With r2SCAN meta-GGA, we obtain for Hg incorporated on the Ga sublattice in Al2 Ga1 P2 Sb1 (I-4m2, no. 119) (1 in 5) a lattice constant a of 4.010 Å, a lattice constant c of 17.47 Å, a mean distance from the doped site to its 4 nearest neighbours of 2.566 Å and a change in volume per atom of 1.059 %.